First-principles data

a substitutional fluorine impurity (F_O) in low-density (4.75 g cm⁻³) amorphous InGaZnO4 (O site, originally CN = 3 with r(O–Ga) = 1.83, 1.85 Å and r(O–Zn) = 1.90 Å) was studied in HSE06 (remark: a learned potential made the glass; not checked against measurements; one site in one model), where its (-/+) CTL below the CBM equals -0.38 eV.